First-principles data

Calculations on the (110) surface of zinc-blende CdSe (F-43m) (8.8 Å film) with PBE+D3(BJ) (remark: doubtful: it includes the strain energy of another functional's geometry) yield a surface energy of 0.43 J/m².
Calculations on a (001) slab of ScAg<sub>2</sub> (No. 139) (film 4.5 angstroms in thickness) with optB88-vdW yield a surface energy of 1.36 J/m².
With PET-OMat-S (machine-learned potential), we obtain for a (010) slab of Al<sub>2</sub>B<sub>3</sub>P<sub>5</sub> (No. 8) (film 3.4 angstroms in thickness) a surface energy of 0.73 J/m².
With optB88-vdW, we obtain for a (110) slab of Ti<sub>2</sub>AgIn (No. 99) (film 7.0 angstroms in thickness) (remark: doubtful: it includes the strain energy of another functional's geometry) a surface energy of 1.32 J/m².
With r2SCAN, we obtain for the (100) surface of InGaAlN3 (P21) (9.8 Å film) a surface energy of 2.03 J/m².
With PBEsol, we obtain for the (11-20) surface of Na2Li2TeSe (R3m) (11.8 Å film) a surface energy of 0.28 J/m².
With PBE, we obtain for a (0001) slab of SrCd<sub>2</sub>P<sub>2</sub> (No. 164) (film 7.3 angstroms in thickness) a surface energy of 0.42 J/m².
Calculations on a (11-20) slab of MgZnO<sub>2</sub> (No. 187) (film 3.5 angstroms in thickness) with LDA (remark: doubtful: it includes the strain energy of another functional's geometry) yield a surface energy of 1.47 J/m².
With SevenNet-0 (machine-learned potential), we obtain for the (101) surface of Zr2Fe (I4/mcm) (10.4 Å film) a surface energy of 1.69 J/m².
Calculations on the (001) surface of TaNb2CN2 (Immm) (14.2 Å film) with PBE yield a surface energy of 1.65 J/m².
Calculations on the (001) surface of NaSbO2 (C2/c) (4.4 Å film) with r2SCAN yield a surface energy of 0.40 J/m².
Calculations on a (010) slab of In<sub>2</sub>AlN<sub>3</sub> (No. 44) (film 10.2 angstroms in thickness) with PET-OMat-S (machine-learned potential) yield a surface energy of 1.49 J/m².
With MACE-MPA-0 (machine-learned potential), we obtain for a (110) slab of cubic indium nitride (film 5.4 angstroms in thickness) a surface energy of 1.35 J/m².
Calculations on the (110) surface of RuIr (P4/mmm) (11.4 Å film) with PBEsol yield a surface energy of 3.51 J/m².
Calculations on the (001) surface of bcc Fe (Im-3m) (7.0 Å film) with EAM (force field) yield a surface energy of 1.79 J/m². Experimentally, Fe (Im-3m) has a mean surface energy of 2.1 J/m² (generally measured just below the melting point).
Calculations on the (11-20) surface of NaCuCl2 (P3m1) (6.1 Å film) with PET-OMAD-S+D3(BJ) (machine-learned potential) yield a surface energy of 0.20 J/m².
Calculations on the (010) surface of baddeleyite-type NbNO (P21/c) (10.0 Å film) with PBEsol yield a surface energy of 2.93 J/m².
Calculations on a (100) slab of GaAl<sub>2</sub>As<sub>3</sub> (No. 119) (film 10.1 angstroms in thickness) with PBEsol yield a surface energy of 0.78 J/m².
With SevenNet-l3i5 (machine-learned potential), we obtain for a (001) slab of bromargyrite (silver bromide) (film 8.8 angstroms in thickness) a surface energy of 0.10 J/m².
With r2SCAN, we obtain for a (110) slab of RuIrGeSi (No. 99) (film 10.3 angstroms in thickness) a surface energy of 1.20 J/m².
With PBE, we obtain for a (11-20) slab of PbSiGe<sub>2</sub> (No. 160) (film 4.2 angstroms in thickness) a surface energy of 0.52 J/m².
Calculations on a (001) slab of B20 rhodium germanide (film 9.7 angstroms in thickness) with PBEsol yield a surface energy of 1.35 J/m².
With r2SCAN, we obtain for the (010) surface of ScAlN2 (Pmmn) (10.9 Å film) (remark: doubtful: it includes the strain energy of another functional's geometry) a surface energy of 1.15 J/m².
With PET-OMat-S (machine-learned potential), we obtain for a (100) slab of orthorhombic nickel germanide (film 13.3 angstroms in thickness) a surface energy of 1.63 J/m².